DFT results

[HISS] chlorine-on-oxygen substitutional defect in amorphous indium-gallium-zinc oxide (In:Ga:Zn molar ratio of 1:1:2), O site with In–O bonds of 2.04 and 2.17 Å and Zn–O bonds of 2.07 and 2.10 Å before substitution (remark: a learned potential made the glass; not checked against measurements; one site in one model; includes a lasting rearrangement of the glass): Ec − ε(-/+) = -0.10 eV
[B3LYP-D4/C-PCM with 12 explicit outer waters] [MoO2(C2H2O4)(C2O4)(OH)]- in aqueous media, octahedral, singlet, ligand bound by 3 carboxyl O, protonated at carboxyl O ×2; ligand, in any protonation state: oxalate: average Mo–O(carboxyl) bond length = 2.241 Å, mean Mo=O distance = 1.702 Å, Mo–O(H) bond length (avg.) = 1.912 Å, number of hydrogen bonds accepted from the solute by outer-shell water molecules = 2, number of H-bonds accepted by the solute from the outer waters = 8
[rev-vdW-DF2 on r2SCAN+rVV10 geometries] Zn adatom on free-standing graphene with a 21.8° tilt grain boundary of pentagon-heptagon pairs (remark: not checked against measurements): permeation barrier across the sheet, referenced to the landing site = 7.17 eV
[rev-vdW-DF2 on r2SCAN+rVV10 geometries] a-Al2O3, one N2 molecule, lowest-energy site in one cell, centered 2.35 Å from the nearest atom of the pristine glass, shortest contact N–Al 2.20 Å (remark: not checked against measurements; a learned potential made the glass; for the intact gas, which may also react with the glass): solution energy E_sol (gas-phase reference, negative = bound) = 1.42 eV
[PBEsol on r2SCAN geometries] AlRu (Pm-3m), Ge diffusion via vacancies, substituting for Al, as a complex with a vacant Al site (remark: the same calculation in r2SCAN missed its lab check; a structure wasn't relaxed in its final electronic state; an upper bound; the vacancy wasn't relaxed in its final electronic state): activation energy for diffusion with a frozen-in vacancy concentration = 3.11 eV
[PBEsol on HSE06 geometries] β-Ga2O3 (C2/m), C-on-O substitution, charge +1, spin 1/2, on the O site with 3 Ga at a mean 1.87 Å, about Cs symmetry, nucleus: Ga with 3 O at 1.83 to 1.91 Å and 1 C at 1.97 Å, 1.97 Å from the atom with the most spin, mean of 2 alike (remark: this charge is never the stable one): e²qQ/h for ⁶⁹Ga = -31.9 MHz, N↑ − N↓ in the atom's Voronoi cell = 0.017 electrons
[DFT (r2SCAN)] an extra Sn atom in organosilicate glass (SiCOH) with two methyl groups to three Si, charge 0, mean over cells (remark: the glass is a bond-switching model): Bader charge of tin (Sn) at the beginning of the diffusion hop = 1.07 e, total magnetic moment in the initial state of migration = 0 Bohr magnetons, nearest-neighbour distance of Sn in the initial state of migration = 1.76 Å, initial-state strain energy of the glass matrix for migration = 6.08 eV
[r2SCAN+rVV10//rev-vdW-DF2] CH3CH2CH3* → CH3CH2CH2* + H* on the Si-terminated (10-11) surface of hexagonal MoSi2 (remark: not checked against measurements): reaction energy at infinite separation of the adsorbed species = -0.48 eV
[HSE06 ΔSCF on r2SCAN+rVV10 geometries] bare a-InGaZnO4, Cl atom (bonded to In, and to In of the surface) of intact adsorbed InCl3, θ = 0.86 nm⁻² (remark: not checked against measurements; one small patch, and a learned potential made the glass): Cl 2p3/2 core-electron binding energy shift (ΔCEBE) relative to Cl bound to In in an isolated InCl3 molecule = -1.27 eV
[r2SCAN+rVV10] bilayer WS2 (0° twist, sliding from AbA BcB to AbA CaC), out-of-plane pressure of 1 GPa, stacking labeled bottom to top, anions in uppercase (remark: not checked against measurements): second-order 2D elastic constant C11 of a single sheet = 159.1 N/m, second-order 2D elastic constant C12 of a single sheet = 35.3 N/m
[r2SCAN on r2SCAN+rVV10 geometries] hydrogenated amorphous silicon, with 10% H (modelled as H12Si108), reaction Si-H + H2 → Si-H + H2 of one molecule with one Si-H bond, at one 1.5 Å bond picked as typical, with the attacked Si bonded to H at 1.50, Si at 2.33, Si at 2.35 and Si at 2.48 Å, and the leaving H to 1 Si (remark: barely checked against measurements; a learned potential made the glass; other bonds change too; probably about 0.2 eV too low, to judge by coupled cluster on molecules): Ea (from the molecule's lowest state next to the bond) = 2.26 eV
[DFT (r2SCAN)] diamond (C), Cl substitutional, charge state -1, 2 unpaired electrons: Cl off-site displacement Δr = 0.41 Å
[rev-vdW-DF2] atomic I adsorbed on Ru/Si-terminated CsCl-type RuSi(110) precovered with 2.9 Me-amd per nm², 1.7 nm² cell, Me-amd: N,N'-dimethylacetamidinate (remark: this method missed its lab check on clean surfaces; the layer rearranges into a higher form than its reference, and a lower one may exist): Ead (negative = bound) = -2.59 eV
[PBEsol on r2SCAN geometries] CoSi2 (Fm-3m), Ti dissolved, Δμi ≤ 0 and vacancy E_f ≥ 0 as the only bounds on the rich limits, no limits from other compounds (remark: the same calculation in r2SCAN missed its lab check; this route is in doubt): equilibrium activation energy Q for diffusion via Co vacancies in the Co-rich limit, measured from its lowest-energy site = 7.05 eV, Q (V_Co mechanism, equilibrium, Si-rich, from the most stable site) = 3.58 eV
[ωB97X-D3(BJ)] reaction of TiF4 with HI to form TiF3I and HF in the gas phase: Ti–I internuclear separation for the new bond in the first-listed product = 2.52 Å, Mayer bond order (MBO) of the newly formed Ti–I bond in the first product = 1.19, Hirshfeld charge q(Ti) in the first product = 0.66 e, H-F bond length in the second product (bond formed by the reaction) = 0.93 Å, MBO of the newly formed H–F bond in product 2 = 0.97
[rev-vdW-DF2] H_ad on free-standing ML 2H-MoS2 (remark: not checked against measurements): E^f[D^0] with H2(g) as the reservoir = 1.63 eV
[r2SCAN+rVV10] a-Si3N4 surface bearing 4.3 NH2 groups and 4.3 NH groups per nm², reaction Mo(CO)6 → Mo(CO)5* + CO at a full inhibitor layer of butyltrihydroxysilane (bound by Si(nBu)(OH)3 + NH2* → SiC4H11O3* + NH3; 3.4 per nm²), less one molecule per cell,, supercell area of 1.16 nm² (remark: not checked against measurements; from a constrained structure, not a true saddle; its edge-sharing tetrahedra may be unusually reactive; one patch of a glass that a learned potential made; the reference layer relaxed to a lower form; the slab has a lower form): transition-state level, with the zero of energy at the separated reactants = 0.76 eV, surface reaction barrier starting from the adsorbed state = 1.58 eV, inhibitor-induced shift in transition-state energy (inhibited minus uninhibited surface, each at its best site) = 0.22 eV
[DFT-PBEsol] SiO2 (P3_121), alpha-quartz form, loaded perpendicular to (0001), transverse cell dimensions held constant: tensile stress (true) at 1.2% extension = 1.10 GPa, tensile stress (true) at 3% extension = 2.61 GPa, tensile stress (true) at 6% extension = 5.19 GPa, tensile stress (true) at 7.5% extension = 6.40 GPa, tensile stress (true) at 9% extension = 7.77 GPa, tensile stress (true) at 10.5% extension = 10.6 GPa
[harmonic transition-state theory on rev-vdW-DF2] the reaction Co(EtCp)* → Co* + (EtCp)* on Co(0001) (remark: this method missed its lab check on barriers; the saddle has no imaginary mode on a rigid slab): log10 kf(200 °C) in s⁻¹ = 6.3, log10 kf(300 °C) in s⁻¹ = 7.3, log10 kf(400 °C) in s⁻¹ = 8.0, log₁₀(k_−1/s⁻¹), reverse step, per site with θ = 1 for each reacting adsorbate, T = 300 °C = 8.8
[ωB97X-D3(BJ)] gaseous PdCp⁺, triplet, cation of: (cyclopentadienyl)palladium: minimum center–ligand bond length r(Pd–C) = 2.290 Å, longest Pd–C distance from the central atom to a ligand = 2.296 Å
[r2SCAN with semicore states] amorphous oxide with a metal composition of In:Ga:Zn = 10:1:1, O atom (bonded to 2 In and 1 Ga at 1.81 to 2.20 Å), pristine structure from quench run 4 (remark: such values missed their lab check; a learned potential made the glass): C_Q (e²qQ/h) of ¹⁷O = 4.52 MHz
[LAK on r2SCAN geometries] amorphous oxide with a metal composition of In:Ga:Zn = 5:1:3, O atom (bonded to 2 In, 1 Ga and 1 Zn at 1.90 to 2.23 Å), pristine structure from quench run 4 (remark: such values missed their lab check; a learned potential made the glass): C_Q (e²qQ/h) of ¹⁷O = 1.99 MHz
[r2SCAN ΔSCF on r2SCAN+rVV10 geometries] uncovered (111) face of copper, surface Cu atom (bonded to H and 9 Cu; level with the adsorbate-free surface's top heavy atom; one of 4 alike) beside the adsorbed product of the step H2 → H* + H* (H2 dissociates at a bond to H), θ = 1.14 nm⁻² (remark: the product may have lower forms): Cu 2p3/2 core-electron binding energy (CEBE) from EF on a scale anchored to one measured line = 932.70 eV, Cu 2p3/2 chemical shift referenced to the substrate's own Cu 2p3/2 line = -0.10 eV, Cu 2p3/2 CLS in the initial-state approximation, relative to the substrate peak = -0.13 eV, final-state component of the Cu 2p3/2 CLS (referenced to the substrate line) = 0.03 eV
[optB88-vdW//rev-vdW-DF2] adsorbed Al(C2H5)Cl2 on Al/Co-terminated CoAl(110) (remark: the same calculation in rev-vdW-DF2 missed its lab check on binding energies; some starts fell apart, so it may be short-lived): ΔG of adsorption at 200 °C and a pressure of 10 Pa, harmonic adsorbate model = -0.55 eV, ΔG of adsorption at 300 °C and a pressure of 10 Pa, harmonic adsorbate model = -0.29 eV, ΔG of adsorption at 400 °C and a pressure of 10 Pa, harmonic adsorbate model = -0.03 eV
[rev-vdW-DF2] MoO2Br2 adsorbed on Si-terminated Mo3Si(110): Mo–O bond distance in the adsorbate = 2.06 Å
[CCSD(T)//ωB97X-D3(BJ)] gas-phase dissociative electron attachment e⁻ + ZrCp(OH) → Zr(OH) + Cp⁻ (remark: not checked against measurements): thermochemical reaction threshold ΔE(0 K) = 2.72 eV
[r2SCAN with semicore states] amorphous gallium-zinc oxide (5:1 Ga:Zn), 12 Zn atoms, pristine structure from quench run 2 (remark: such values missed their lab check; a learned potential made the glass): mean absolute ⁶⁷Zn quadrupolar coupling constant C_Q over all sites = 24.1 MHz, mean absolute ⁶⁷Zn quadrupolar coupling constant C_Q over the 8 sites coordinated by 4 O atoms = 26.3 MHz, mean absolute ⁶⁷Zn quadrupolar coupling constant C_Q over the 4 sites coordinated by 5 O atoms = 19.7 MHz
[B2GP-PLYP-D3(BJ)//ωB97X-D3(BJ)] gas-phase dissociative electron attachment e⁻ + AlMe(OH) → Al(OH) + CH3⁻ (remark: not checked against measurements): thermochemical reaction threshold ΔE(0 K) = 1.44 eV
[PBEsol on r2SCAN geometries] excess Cu atom in non-crystalline Y2O3, energetically preferred site of each cell, arithmetic mean over cells (remark: not checked against measurements; a learned potential made the glass): ε(+/2+) − Ev = 0.77 eV
[RPBE on rescaled r2SCAN geometries] TaAs (I41md), free-standing 1.72 nm thick (100) film, 10 atomic layers, 300 K, current along [001] (remark: not checked against measurements; very sensitive to the Fermi level): ballistic conductance normalised to width = 1.45 G₀/nm, area-normalized ballistic conductance = 0.0644 ×10¹⁵ S/m², conductance per unit cross section relative to bulk in the ballistic limit = 3.37, relative conductivity σ/σ_bulk (constant-τ approximation, same τ for both) = 1.43
[DD-RSH-CAM] cubic Y2O3 (Ia-3), Ta-on-Y substitution, 24d Wyckoff site with 6 oxygen neighbors, average site–O distance 2.28 Å (remark: a charge may not be stable; the carriers may be the host's own): q_min (lowest stable charge state) = -2 e
[DFT-PBEsol] C-doped antipolar orthorhombic Pbca Hf0.5Zr0.5O2 with 12.5% of the cation sites occupied by C, zero stress, one Hf14Zr14C4O64 special quasirandom structure (SQS) (remark: not checked against measurements): shortest pseudocubic lattice parameter = 5.018 Å, intermediate pseudocubic lattice constant = 5.094 Å, maximum pseudocubic lattice parameter = 5.240 Å